According to r2SCAN meta-GGA, W3Zr2HfN6 [P3] has an average volume per atom of 11.7 Å³/atom. At the DFT (PBE) level, In_Sn in SnCdO3 [R32] (1 in 6) shows a largest atomic spin magnetic moment of 0.102 μ_B. According to HSE06 hybrid DFT, CsPbI2Cl [P4/mmm] has a calculated bandgap of 2.10 eV. According to PET-OMat-S (machine-learned potential), the (100) surface plane of β-SrSi2 (8.8 Å film) has an E_surf of 0.74 J m⁻².